{"formula": "Rb2Hg2MnS4", "sg": "C2/c", "xc": "r2SCAN meta-GGA", "magnetization M [Bohr magnetons per atom]": 0.0}
{"formula": "Pt5AuO8", "sg": "P-4m2", "xc": "r2SCAN meta-GGA", "magnetization M [Bohr magnetons per atom]": 0.1}
{"formula": "CaSm3N", "sg": "Pm-3m", "xc": "r2SCAN meta-GGA", "remark": "4f moments left out", "magnetization M [Bohr magnetons per atom]": 0.3}
{"formula": "Li2PtS2", "sg": "Immm", "xc": "r2SCAN+D4", "magnetization M [Bohr magnetons per atom]": 0.0}